Calculated properties

We ran HSE06 hybrid DFT on TaMo2Ni [R-3m, rhombohedral] and found that its density of states within about 0.2 eV of the Fermi level is 0.626 states/eV per atom and its mean Fermi velocity is 4.928 10⁵ m/s.
When Ca2MnI6 [R-3, rhombohedral] is calculated with DFT-LDA, the volume is 35 Å³/atom.
When BiCsSe2 [R-3m, rhombohedral] is calculated with HSE06 hybrid DFT, the volume is 34 Å³/atom.
We ran DFT (PBEsol) on Li2O8IBr [I-4m2, tetragonal] and found that its volume is 14 Å³/atom.
When InGa4P2As3 [Imm2] is calculated with HSE06 hybrid DFT, the calculated band gap is 1.4 eV.
When Al4SnSiTe2 [I-4] is calculated with HSE06 hybrid DFT, the volume is 28 Å³/atom.
We ran DFT-LDA on C6H4BBrO2 [C2/c, monoclinic] (-2.25% (001) biaxial strain) and found that its electron effective mass is 1.47 m_e.
When Na3TeF [Pm-3m, cubic] is calculated with PBEsol+D3(BJ), the volume is 19 Å³/atom.
When KInSe2 [I-42d, tetragonal] is calculated with DFT (PBEsol), the density is 4.041 g/cm³, the mean distance to the nearest neighbour is 2.751 Å, the lattice constant a is 7.517 Å, the lattice constant c is 9.071 Å and the mean distance from the K site to its 4 nearest neighbours is 3.245 Å.
When Sc5P4Sb [R-3m, rhombohedral] (at the lattice parameters of Y5P4Sb) is calculated with vdW-DF2, the density of states within about 0.2 eV of the Fermi level is 0.228 states/eV per atom.
When Ni3Al3Si [R-3m, rhombohedral] is calculated with RPA@PBEsol (remark: doubtful: it includes the strain energy of another functional's geometry), the formation energy is -0.4 eV/atom.
We ran PET-OMat-S (machine-learned potential) on Fe14CoCd [Cmmm, orthorhombic] and found that its formation energy is 0.1 eV/atom.
When SiGe [P-4m2] (+1.5% biaxial strain in the (100) plane, other dimensions held) is calculated with B3LYP, the onset of strong absorption (10 per μm) is 3.057 eV, the reflectance at 589 nm is 32.84 %, the refractive index at 589 nm is 3.684, the extinction coefficient at 589 nm is 0.027, the refractive index at 193 nm is 1.812 and the extinction coefficient at 193 nm is 3.329.
When BSeS [P-1] is calculated with vdW-DF2, the electron effective mass is 2.07 m_e.
When InScZnO4 [R3m, rhombohedral] (-1% (0001) biaxial strain) is calculated with revTPSS, the calculated band gap is 1.8 eV.
When La2Li3AlSn4 [P-4m2, tetragonal] is calculated with HSE06 hybrid DFT (remark: doubtful: it includes the strain energy of another functional's geometry), the formation energy is -0.7 eV/atom.
When Pd3Cu7 [C2/m, monoclinic] is calculated with r²SCAN+D3(BJ), the volume is 12 Å³/atom.
When Ag2PuCl6 [C2/m, monoclinic] is calculated with HSE06 hybrid DFT, the hole mass (harmonic mean over directions) is 1.935 m_e and the largest spin moment on one atom is 3.943 μB.
We ran MACE-MPA-0 (machine-learned potential) on Ta6FeBi2 [P-62m, hexagonal] and found that its elastic constant C44 is 84.21 GPa, its Poisson's ratio (Hill average) is 0.359, its longitudinal speed of sound in a polycrystal is 4.016 km/s, its transverse speed of sound in a polycrystal is 1.884 km/s and its elastic Debye temperature is 238.3 K.
We ran DFT (PBEsol) on Sn4SSe2Te [P4/mmm, tetragonal] (at the lattice parameters of Ge4SSe2Te) (remark: doubtful) and found that its density of states within about 0.2 eV of the Fermi level is 0.151 states/eV per atom.
We ran r2SCAN meta-GGA on MgCd2Hg2S5 [R3m] (at 6 GPa) and found that its lattice constant a is 4.034 Å, its lattice constant c is 49.23 Å, its density is 5.820 g/cm³, its mean distance to the nearest neighbour is 2.453 Å, its shortest distance from Mg to its first shell of neighbours is 2.376 Å and its longest distance from Mg to its first shell of neighbours is 2.409 Å.
We ran PET-MAD-S 1.6 (machine-learned potential) on BiAsSe3 [P21/m, monoclinic] (remark: without LO-TO splitting) and found that its highest zone-center phonon is 227 cm-1.
When CI4 [I-42m] is calculated with N12-SX, the calculated smallest direct gap is 1.947 eV.
When NaCdF3 [R3c, rhombohedral] (at the lattice parameters of NaHgF3) is calculated with DFT (PBEsol), the mean distance to the nearest neighbour is 2.245 Å and the mean distance from the Cd site to its 6 nearest neighbours is 2.254 Å.
We ran DFT (PBEsol) on In5GaP4Sb2 [Cm] (-1.6% biaxial strain in the (001) plane) and found that its volume is 27 Å³/atom.
We ran DFT (PBEsol) on Ba2CaWO6 (barium calcium tungstate) [C2/m, monoclinic] and found that its lattice constant a is 10.22 Å, its lattice constant b is 5.896 Å, its lattice constant c is 5.949 Å, its density is 6.756 g/cm³, its mean distance to the nearest neighbour is 2.117 Å and its β of the conventional cell is 125.4 °.
We ran MACE-MPA-0 (machine-learned potential) on Y3Al3Ta2O14 [C2] and found that its shear modulus (Hill average) is 41.71 GPa, its Young's modulus (Hill average) is 111.0 GPa, its Poisson's ratio (Hill average) is 0.331, its longitudinal speed of sound in a polycrystal is 5.757 km/s, its transverse speed of sound in a polycrystal is 2.894 km/s and its elastic Debye temperature is 399.5 K.
We ran BLYP+D3 on KClF6 [R-3m] (+1.6% biaxial strain in the (11-20) plane) and found that its volume is 15 Å³/atom.
When AuAg4In [Cmmm, orthorhombic] is calculated with HSE06 hybrid DFT (remark: without LO-TO splitting), the highest zone-center phonon is 146 cm-1.
We ran DFT (PBEsol) on NbRu5C4 [P4/mmm, tetragonal] (remark: without LO-TO splitting) and found that its highest zone-center phonon is 532 cm-1.
We ran DFT (PBEsol) on ZrMo2SiC4 [P3m1, trigonal] (-0.5% (11-20) biaxial strain) and found that its calculated band gap is 0.0 eV.
When Y2Co6Al3B [P-6m2] (-3% uniaxial strain along [0001]) is calculated with optB88-vdW, the calculated band gap is 0.0 eV.